{"formula": "BaCoFeAs2", "sg": "I-4m2", "case": "-2% biaxial strain in the (001) plane", "xc": "MACE-MPA-0 (machine-learned potential)", "energy relative to the unstrained cell [meV/atom]": 4.128, "mean in-plane stress, positive in tension [GPa]": -1.763}
{"formula": "tin germanide SnGe₅", "sg": "C2/m", "case": "+1% biaxial strain parallel to (001)", "xc": "DFT (LDA)", "energy relative to the unstrained cell [meV/atom]": 1.962, "mean in-plane stress, positive in tension [GPa]": 1.301}
{"formula": "Sn₂GeSi", "sg": "Pmm2", "case": "+3% (001) biaxial strain, out-of-plane dimension fixed", "xc": "DFT (LDA)", "energy relative to the unstrained cell [meV/atom]": 19.14, "mean in-plane stress, positive in tension [GPa]": 3.579}
{"formula": "βII-lithium orthovanadate", "case": "-1.6% uniaxial strain parallel to [010]", "xc": "DFT-PBE", "energy relative to the unstrained cell [meV/atom]": 0.859, "uniaxial stress, positive in tension [GPa]": -1.420}
{"formula": "2H-tungsten diselenide", "case": "-2.25% biaxial strain parallel to (0001)", "xc": "GFN1-xTB (tight binding)", "energy relative to the unstrained cell [meV/atom]": 12.60, "mean in-plane stress, positive in tension [GPa]": -4.950}
{"formula": "hexagonal barium titanate", "sg": "P6₃/mmc", "case": "+2% axial strain along [0001] at fixed cross-section", "xc": "rigid-ion Morse (force field)", "energy relative to the unstrained cell [meV/atom]": 5.038, "uniaxial stress, positive in tension [GPa]": 5.960}
{"formula": "anatase (titanium dioxide)", "case": "-1% biaxial strain parallel to (001)", "xc": "r2SCAN+D3(BJ)", "energy relative to the unstrained cell [meV/atom]": 2.190, "mean in-plane stress, positive in tension [GPa]": -3.054}
{"formula": "alpha-germanium nitride", "case": "+1% (0001) biaxial strain, out-of-plane dimension fixed", "xc": "PET-OMat-S (machine-learned potential)", "energy relative to the unstrained cell [meV/atom]": 3.016, "mean in-plane stress, positive in tension [GPa]": 3.711}
{"formula": "PbZnSSe", "sg": "P3m1", "case": "+0.75% uniaxial strain along [1-100]", "xc": "MACE-MPA-0+D3(BJ) (machine-learned potential)", "energy relative to the unstrained cell [meV/atom]": 0.171, "uniaxial stress, positive in tension [GPa]": 0.290}
{"formula": "Pd2NiB3", "sg": "Cmcm", "case": "+1% uniaxial strain along [010]", "xc": "CHGNet 0.3.0 (machine-learned potential)", "energy relative to the unstrained cell [meV/atom]": 0.188, "uniaxial stress, positive in tension [GPa]": 0.701}
{"formula": "TiSO₅", "sg": "Pnma", "case": "+1.6% biaxial strain parallel to (001)", "xc": "PET-OMAD-S (machine-learned potential)", "energy relative to the unstrained cell [meV/atom]": 3.671, "mean in-plane stress, positive in tension [GPa]": 2.695}
{"formula": "cubic rubidium selenide", "case": "+2.4% biaxial strain parallel to (110)", "xc": "r2SCAN+D3(BJ)-ATM", "energy relative to the unstrained cell [meV/atom]": 3.774, "mean in-plane stress, positive in tension [GPa]": 0.583}
{"formula": "InAl2As3", "sg": "P3m1", "case": "+2.4% uniaxial strain along [0001], other dimensions held", "xc": "DFT-PBEsol", "energy relative to the unstrained cell [meV/atom]": 5.468, "uniaxial stress, positive in tension [GPa]": 2.948}
{"formula": "Hf5CN4", "sg": "R-3m", "case": "+3% biaxial strain in the (0001) plane", "xc": "DFT-PBE", "remark": "doubtful", "energy relative to the unstrained cell [meV/atom]": 31.34}
{"formula": "sulvanite-type copper niobium sulfide", "case": "+2% axial strain along [001] at fixed cross-section", "xc": "DFT-r2SCAN", "energy relative to the unstrained cell [meV/atom]": 2.220, "uniaxial stress, positive in tension [GPa]": 1.913}
{"formula": "Hg-Zn-Al compound HgZnAl₆", "sg": "P4/mmm", "case": "-1.2% biaxial strain parallel to (110)", "xc": "PET-OMat-S (machine-learned potential)", "energy relative to the unstrained cell [meV/atom]": 0.593, "mean in-plane stress, positive in tension [GPa]": -0.486}
{"formula": "lead tin selenide Pb₄SnSe₅", "sg": "I4/mmm", "case": "+3% (001) biaxial strain, out-of-plane dimension fixed", "xc": "GFN1-xTB (tight binding)", "energy relative to the unstrained cell [meV/atom]": 38.35, "mean in-plane stress, positive in tension [GPa]": 7.537}
{"formula": "fluorite-type cobalt disilicide", "case": "-1% biaxial strain parallel to (001)", "xc": "PET-OMat-S (machine-learned potential)", "energy relative to the unstrained cell [meV/atom]": 2.328, "mean in-plane stress, positive in tension [GPa]": -2.794}
{"formula": "Na₂ClBr", "sg": "R3̄m", "case": "+2% biaxial strain parallel to (101̄0)", "xc": "DFT-PBE", "energy relative to the unstrained cell [meV/atom]": 1.900, "mean in-plane stress, positive in tension [GPa]": 0.763}
{"formula": "Mo2SSe2Te", "sg": "Pm", "case": "-3% uniaxial strain along [010], other dimensions held", "xc": "PET-OMat-S+D3(BJ) (machine-learned potential)", "energy relative to the unstrained cell [meV/atom]": 10.27, "uniaxial stress, positive in tension [GPa]": -5.640}
{"formula": "cobalt tungsten molybdenum oxide Co₂WMoO₈", "sg": "P2", "case": "-1.2% uniaxial strain parallel to [100]", "xc": "PET-OMat-S (machine-learned potential)", "energy relative to the unstrained cell [meV/atom]": 0.701, "uniaxial stress, positive in tension [GPa]": -1.645}
{"formula": "hafnium titanate", "sg": "I4̄m2", "case": "-2.4% (001) biaxial strain, out-of-plane dimension fixed", "xc": "revPBE", "energy relative to the unstrained cell [meV/atom]": 22.75, "mean in-plane stress, positive in tension [GPa]": -11.74}
{"formula": "cadmium zinc selenide CdZnSe₂", "sg": "R3m", "case": "+2% biaxial strain parallel to (0001)", "xc": "Stillinger-Weber (force field)", "energy relative to the unstrained cell [meV/atom]": 7.956, "mean in-plane stress, positive in tension [GPa]": 2.488}
{"formula": "Co3Ag", "sg": "Pmmm", "case": "+1.5% biaxial strain in the (001) plane", "xc": "EAM (force field)", "energy relative to the unstrained cell [meV/atom]": 3.342, "mean in-plane stress, positive in tension [GPa]": 2.781}
{"formula": "gamma-copper(I) bromide", "case": "+2% axial strain along [111] at fixed cross-section", "xc": "PET-OMAD-S (machine-learned potential)", "energy relative to the unstrained cell [meV/atom]": 2.049, "uniaxial stress, positive in tension [GPa]": 1.487}
{"formula": "GeSi₃O₈", "sg": "Immm", "case": "+0.75% biaxial strain parallel to (001)", "xc": "DFT-PBEsol", "energy relative to the unstrained cell [meV/atom]": 2.038, "mean in-plane stress, positive in tension [GPa]": 5.766}
{"formula": "SnGeSeTe", "sg": "Pm", "case": "+1.6% uniaxial strain parallel to [010]", "xc": "rev-vdW-DF2", "energy relative to the unstrained cell [meV/atom]": 0.916, "uniaxial stress, positive in tension [GPa]": 0.670}
{"formula": "magnesium zinc tungsten oxide MgZnW₂O₈", "sg": "P2", "case": "+2.4% uniaxial strain parallel to [001]", "xc": "DFT-PBEsol", "energy relative to the unstrained cell [meV/atom]": 3.904, "uniaxial stress, positive in tension [GPa]": 4.985}
{"formula": "copper aluminum gallium oxide Cu₂AlGaO₄", "sg": "P3̄m1", "case": "-3% biaxial strain parallel to (0001)", "xc": "MACE-MPA-0 (machine-learned potential)", "energy relative to the unstrained cell [meV/atom]": 18.12, "mean in-plane stress, positive in tension [GPa]": -9.650}
{"formula": "SnSi5", "sg": "P3m1", "case": "+2.4% shear strain between [0001] and [11-20]", "xc": "DFT-r2SCAN", "energy relative to the unstrained cell [meV/atom]": 2.056, "shear stress [GPa]": 1.229}
{"formula": "vacancy-ordered double perovskite cesium hexachloroplumbate(IV)", "case": "+2.25% axial strain along [111] at fixed cross-section", "xc": "RPBE", "energy relative to the unstrained cell [meV/atom]": 1.172, "uniaxial stress, positive in tension [GPa]": 0.446}
{"formula": "NiAlF5", "sg": "C2/m", "case": "-0.8% biaxial strain in the (001) plane", "xc": "CHGNet 0.3.0 (machine-learned potential)", "energy relative to the unstrained cell [meV/atom]": 1.089, "mean in-plane stress, positive in tension [GPa]": -1.861}